* ordered In0.2Ga0.8N (#160), In_Ga× (site 3 of 4), cell size N_atoms = 30: DFT-PBE mean outward NN displacement Δr around the defect 0.154 Å, largest displacement magnitude among host-lattice atoms 0.186 Å
* GeGa2Sb2Te7 (P3m1), neutral Sb vacancy (site 2 of 2), 36-atom cell: r2SCAN+rVV10 mean outward NN displacement Δr around the defect 0.508 Å, largest displacement magnitude among host-lattice atoms 1.429 Å
* wurtzite aluminum nitride, Va_N×, cell size N_atoms = 36: DFT (LDA) mean outward NN displacement Δr around the defect -0.025 Å, largest displacement magnitude among host-lattice atoms 0.036 Å
* ordered K0.5Li0.5TaO3 (#146), Li_Ta× (site 1 of 2), cell size N_atoms = 30: DFT-PBEsol mean outward NN displacement Δr around the defect 0.207 Å, largest displacement magnitude among host-lattice atoms 0.381 Å
* ordered Mg0.5Zn0.5Al2O4 (#8), Va_O× (site 1 of 8), cell size N_atoms = 28: DFT-PBE mean outward NN displacement Δr around the defect -0.010 Å, largest displacement magnitude among host-lattice atoms 0.167 Å
* ordered Zr0.5Ti0.5S2 (#11), Va_Zr×, cell size N_atoms = 24: DFT-PBEsol mean outward NN displacement Δr around the defect -0.239 Å, largest displacement magnitude among host-lattice atoms 1.331 Å
* Li2CdPd (Fm-3m), neutral Li vacancy, 32-atom cell: DFT (r2SCAN) mean outward NN displacement Δr around the defect -0.198 Å, largest displacement magnitude among host-lattice atoms 0.447 Å
* LuO7ScSi2 (#5), Va_O× (site 3 of 4), cell size N_atoms = 33: DFT-PBE mean outward NN displacement Δr around the defect -0.312 Å, largest displacement magnitude among host-lattice atoms 0.321 Å